Task: estimate the r2SCAN+rVV10 shifted to the HSE06 gap result for K4HoAc3S8 in R-3m.
Answer: zero-frequency electronic refractive index 2.10, ε$_∞$ 4.40, RI at 589 nm 2.19, birefringence in the long-wavelength limit 0.099, 589 nm birefringence 0.121 and Abbe number 17

Task: estimate the r2SCAN shifted to the HSE06 gap with spin–orbit coupling result for K$_4$BiSc$_3$O$_8$ in R-3m, #166.
Answer: zero-frequency electronic refractive index 2.00, ε$_∞$ 4.00, RI at 589 nm 2.06, birefringence in the long-wavelength limit 0.127, 589 nm birefringence 0.135 and Abbe number 21

Task: estimate the r2SCAN shifted to the HSE06 gap result for CeZr$_7$O$_{16}$ in P1, #1.
Answer: zero-frequency electronic refractive index 2.11, ε$_∞$ 4.47, RI at 589 nm 2.16, birefringence in the long-wavelength limit 0.075, 589 nm birefringence 0.081 and Abbe number 33

Q: What does r2SCAN shifted to the HSE06 gap give for Ba$_4$AgCuO$_6$ in Cmcm, #63?
A: The zero-frequency electronic refractive index is 2.27, the ε$_∞$ is 5.16, the RI at 589 nm is 2.63, the birefringence in the long-wavelength limit is 0.095, the 589 nm birefringence is 0.316 and the direct absorption edge (α = 1 μm⁻¹) is 2.42 eV.

Task: estimate the r2SCAN shifted to the HSE06 gap result for RbTl2PuF6 in P21/c.
Answer: zero-frequency electronic refractive index 1.63, ε$_∞$ 2.66, RI at 589 nm 1.66, birefringence in the long-wavelength limit 0.023, 589 nm birefringence 0.027 and Abbe number 33

Task: estimate the r2SCAN shifted to the HSE06 gap result for La$_2$WO$_6$ in P2$_1$2$_1$2$_1$, #19.
Answer: zero-frequency electronic refractive index 2.07, ε$_∞$ 4.30, RI at 589 nm 2.13, birefringence in the long-wavelength limit 0.006, 589 nm birefringence 0.006 and Abbe number 29

Q: What does r2SCAN+rVV10 shifted to the HSE06 gap give for C$_{14}$H$_{18}$Br$_2$N$_2$ in P1, #1?
A: The zero-frequency electronic refractive index is 1.78, the ε$_∞$ is 3.18, the RI at 589 nm is 1.85, the birefringence in the long-wavelength limit is 0.319, the 589 nm birefringence is 0.374 and the Abbe number is 15.

Task: estimate the r2SCAN+rVV10 shifted to the HSE06 gap result for Li2Sn(OH)6·2H2O in P21/c.
Answer: zero-frequency electronic refractive index 1.57, ε$_∞$ 2.48, RI at 589 nm 1.59, birefringence in the long-wavelength limit 0.017, 589 nm birefringence 0.018 and Abbe number 68

Task: estimate the r2SCAN shifted to the HSE06 gap result for Tl$_2$HgPdF$_6$ in Fm-3m, #225.
Answer: zero-frequency electronic refractive index 1.97, ε$_∞$ 3.87, RI at 589 nm 2.09, direct absorption edge (α = 1 μm⁻¹) 2.65 eV, calculated onset–gap separation (E$_{onset}$ − E$_{gap}$) 0.46 eV and direct absorption edge (α = 10 μm⁻¹) 3.06 eV

Task: estimate the r2SCAN+rVV10 shifted to the HSE06 gap result for Fr2NaHoBr6 in Fm-3m (remark: 4f levels left out).
Answer: zero-frequency electronic refractive index 1.78, ε$_∞$ 3.18, RI at 589 nm 1.82, Abbe number 34, direct absorption edge (α = 1 μm⁻¹) 5.75 eV and calculated onset–gap separation (E$_{onset}$ − E$_{gap}$) 0.17 eV

Task: estimate the r2SCAN shifted to the HSE06 gap result for RbAgO in I4/mmm.
Answer: zero-frequency electronic refractive index 1.90, ε$_∞$ 3.62, RI at 589 nm 1.98, birefringence in the long-wavelength limit 0.148, 589 nm birefringence 0.184 and Abbe number 14

Q: What does r2SCAN shifted to the HSE06 gap give for K$_3$ScNb$_2$O$_8$ in P-3m1, #164?
A: The zero-frequency electronic refractive index is 1.82, the ε$_∞$ is 3.29, the RI at 589 nm is 1.85, the birefringence in the long-wavelength limit is 0.074, the 589 nm birefringence is 0.078 and the Abbe number is 38.

Task: estimate the r2SCAN shifted to the HSE06 gap result for barium sulfate in Pnma, #62.
Answer: zero-frequency electronic refractive index 1.67, ε$_∞$ 2.78, RI at 589 nm 1.68, birefringence in the long-wavelength limit 0.019, 589 nm birefringence 0.020 and Abbe number 79
Experimentally, it has a refractive index of 1.648 (baryte, at 589.3 nm, birefringent) and a size of the birefringence of 0.012 (barite, at 589 nm, approximate value).

Task: estimate the r2SCAN+U shifted to the HSE06 gap result for K$_2$Ni$_2$TeO$_6$ in C2/m, #12.
Answer: zero-frequency electronic refractive index 1.81, ε$_∞$ 3.28, RI at 589 nm 1.84, birefringence in the long-wavelength limit 0.091, 589 nm birefringence 0.102 and Abbe number 38

Task: estimate the r2SCAN shifted to the HSE06 gap result for KLuGe$_2$O$_6$ in C2/c, #15.
Answer: zero-frequency electronic refractive index 1.73, ε$_∞$ 3.01, RI at 589 nm 1.75, birefringence in the long-wavelength limit 0.035, 589 nm birefringence 0.036 and Abbe number 53

Task: estimate the r2SCAN+rVV10 shifted to the HSE06 gap result for RbHgRhCl$_6$ in P312, #149.
Answer: zero-frequency electronic refractive index 1.86, ε$_∞$ 3.46, RI at 589 nm 1.92, birefringence in the long-wavelength limit 0.071, 589 nm birefringence 0.088 and Abbe number 20

Q: What does r2SCAN shifted to the HSE06 gap give for bismuth oxyfluoride in R-3m, #166?
A: The zero-frequency electronic refractive index is 2.10, the ε$_∞$ is 4.40, the RI at 589 nm is 2.15, the birefringence in the long-wavelength limit is 0.043, the 589 nm birefringence is 0.051 and the Abbe number is 27.
As measured, BiOF (zavaritskite, P4/nmm) has a refractive index of 2.213 (at 589 nm).

Q: What does r2SCAN+U+rVV10 shifted to the HSE06 gap give for K$_2$MnSnCl$_6$ in P-1, #2?
A: The zero-frequency electronic refractive index is 1.87, the ε$_∞$ is 3.49, the RI at 589 nm is 1.93, the birefringence in the long-wavelength limit is 0.026, the 589 nm birefringence is 0.028 and the Abbe number is 18.

Task: estimate the r2SCAN shifted to the HSE06 gap result for gallium(III) sulfide in P6$_1$22, #178.
Answer: zero-frequency electronic refractive index 2.35, ε$_∞$ 5.52, RI at 589 nm 2.46, birefringence in the long-wavelength limit 0.110, 589 nm birefringence 0.128 and Abbe number 17
Measurements on Ga2S3 (β, monoclinic, Cc) find a size of the birefringence of 0.0239 (single crystal). Measurements on Ga2S3 (γ, F-43m) find an electronic permittivity of 5.8 (298 K, infrared reflectivity).

Task: estimate the r2SCAN shifted to the HSE06 gap result for SrTmCuSe3 in Cmcm.
Answer: zero-frequency electronic refractive index 2.55, ε$_∞$ 6.49, RI at 589 nm 2.74, birefringence in the long-wavelength limit 0.071, 589 nm birefringence 0.089 and direct absorption edge (α = 1 μm⁻¹) 2.69 eV

Q: What does r2SCAN+U shifted to the HSE06 gap give for YVSbO$_6$ in Cc, #9?
A: The zero-frequency electronic refractive index is 2.02, the ε$_∞$ is 4.09, the RI at 589 nm is 2.09, the birefringence in the long-wavelength limit is 0.117, the 589 nm birefringence is 0.148 and the Abbe number is 16.

Task: estimate the r2SCAN shifted to the HSE06 gap result for Ra$_3$CdGe$_2$O$_8$ in P-3m1, #164.
Answer: zero-frequency electronic refractive index 1.87, ε$_∞$ 3.49, RI at 589 nm 1.90, birefringence in the long-wavelength limit 0.049, 589 nm birefringence 0.052 and Abbe number 41

Q: What does r2SCAN shifted to the HSE06 gap give for Na3Mn2TaSe6 in C2/m?
A: The zero-frequency electronic refractive index is 3.00, the ε$_∞$ is 9.02, the RI at 589 nm is 2.78, the birefringence in the long-wavelength limit is 0.565, the 589 nm birefringence is 0.307 and the direct absorption edge (α = 1 μm⁻¹) is 1.21 eV.

Task: estimate the r2SCAN+rVV10 shifted to the HSE06 gap result for RbIn$_2$NpI$_6$ in R3, #146.
Answer: zero-frequency electronic refractive index 2.04, ε$_∞$ 4.14, RI at 589 nm 2.13, birefringence in the long-wavelength limit 0.010, 589 nm birefringence 0.012 and Abbe number 15